Calculated properties

[revPBE] Al3PAs2 (P3m1, trigonal): electron effective mass = 0.34 m₀